{"formula": "Al in place of Si at the interface of TiN(111) on 4H-SiC(0001)", "case": "0.76×10¹⁴ per cm²", "xc": "DFT (r2SCAN)", "remark": "the Fermi level reaches a band edge; an idealized interface; this method failed its lab check on Si and Ge", "change in electron barrier height upon doping [eV]": 0.30}
{"formula": "Ni in place of Co at the interface of CoSi2(111) on Si(111), type B", "case": "1.95×10¹⁴ per cm²", "xc": "hybrid DFT (HSE06)", "remark": "an idealized interface; the same calculation in r2SCAN failed its lab check", "change in electron barrier height upon doping [eV]": -0.14}
{"formula": "C49-TiSi₂(010)/Si(001):S_Si, interface site", "case": "1.69×10¹⁴ per cm²", "xc": "DFT (r2SCAN)", "remark": "a nearly equal site gives another shift; an idealized interface; this method failed its lab check", "change in electron barrier height upon doping [eV]": -0.04}
{"formula": "In in place of Si at the interface of Al(001) on Si(001)", "case": "1.69×10¹⁴ per cm²", "xc": "hybrid DFT (HSE06)", "remark": "another sort of site lies lower; a lone dopant may differ; an idealized interface; the same calculation in r2SCAN failed its lab check", "change in electron barrier height upon doping [eV]": -0.02}
{"formula": "O as an interstitial at the interface of C54-TiSi2(010) on Si(001)", "case": "0.67×10¹⁴ per cm²", "xc": "DFT (r2SCAN)", "remark": "an idealized interface; this method failed its lab check", "change in electron barrier height upon doping [eV]": 0.00}
{"formula": "B_Si substitutional impurity at the TiN(001)∥Si(001) interface", "case": "1.35×10¹⁴ per cm²", "xc": "hybrid DFT (HSE06)", "remark": "a coarse k-mesh; an idealized interface; the same calculation in r2SCAN failed its lab check", "change in electron barrier height upon doping [eV]": 0.25}
{"formula": "Ga_Ge substitutional impurity at the NiGe(001)∥Ge(001) interface", "case": "1.03×10¹⁴ per cm²", "xc": "DFT (r2SCAN)", "remark": "the Fermi level reaches a band edge; an idealized interface; this method failed its lab check", "change in electron barrier height upon doping [eV]": -0.01}
{"formula": "interfacial Sb occupying an Ge-or-Si site in the CoSi₂(001)/Si₀.₅Ge₀.₅(001) contact", "case": "0.81×10¹⁴ per cm²", "xc": "DFT (r2SCAN)", "remark": "a nearly equal site gives another shift; an idealized interface; this method failed its lab check", "change in electron barrier height upon doping [eV]": -0.20}
{"formula": "Al(001)/Si(001) interface with Ga on the Si site", "case": "1.69×10¹⁴ per cm²", "xc": "hybrid DFT (HSE06)", "remark": "another sort of site lies lower; an idealized interface; the same calculation in r2SCAN failed its lab check", "change in electron barrier height upon doping [eV]": 0.03}
{"formula": "interstitial hydrogen segregated at the TiSi(010)/Si(110) interface", "case": "1.59×10¹⁴ per cm²", "xc": "DFT (r2SCAN)", "remark": "an idealized interface; this method failed its lab check", "change in electron barrier height upon doping [eV]": 0.06}
{"formula": "Ag(111)/Si(111) interface with As on the Si site", "case": "1.95×10¹⁴ per cm²", "xc": "hybrid DFT (HSE06)", "remark": "an idealized interface; the same calculation in r2SCAN failed its lab check", "change in electron barrier height upon doping [eV]": -0.19}
{"formula": "interstitial H at the Ti₅Si₃(0001)/Si₀.₅Ge₀.₅(111) interface", "case": "0.63×10¹⁴ per cm²", "xc": "DFT (r2SCAN)", "remark": "an idealized interface; this method failed its lab check", "change in electron barrier height upon doping [eV]": 0.00}
{"formula": "As in place of Si at the interface of IrSi(001) on Si(111)", "case": "1.3×10¹⁴ per cm²", "xc": "hybrid DFT (HSE06)", "remark": "an idealized interface; the same calculation in r2SCAN failed its lab check", "change in electron barrier height upon doping [eV]": -0.59}
{"formula": "HfN(111)//GaN(0001) interface, Be on Ga site", "case": "0.71×10¹⁴ per cm²", "xc": "DFT (r2SCAN)", "remark": "another sort of site lies lower; an idealized interface; this method failed its lab check on Si and Ge", "change in electron barrier height upon doping [eV]": 0.18}
{"formula": "O as an interstitial at the interface of NiSi(100) on Si(111)", "case": "1.3×10¹⁴ per cm²", "xc": "hybrid DFT (HSE06)", "remark": "another sort of site lies lower; an idealized interface; the same calculation in r2SCAN failed its lab check", "change in electron barrier height upon doping [eV]": 0.00}
{"formula": "In in place of Si at the interface of NiSi(212) on Si(001)", "case": "1.69×10¹⁴ per cm²", "xc": "DFT (r2SCAN)", "remark": "an idealized interface; this method failed its lab check", "change in electron barrier height upon doping [eV]": -0.04}